| Compound | Space group | Theory | Result |
|---|---|---|---|
| monoclinic Nb2WSiGe5 | C2 | r²SCAN | lattice constant a 4.884 Å; lattice constant b 8.532 Å; lattice constant c 6.696 Å; density 9.056 g/cm³; mean distance to the nearest neighbour 2.611 Å; β of the conventional cell 90.11 ° |
| monoclinic CuPdSn2S6 | Cm | r2SCAN+rVV10 | density 4.327 g/cm³; mean distance to the nearest neighbour 2.363 Å; lattice constant a 14.53 Å; lattice constant b 3.583 Å; lattice constant c 9.151 Å; β of the conventional cell 104.9 ° |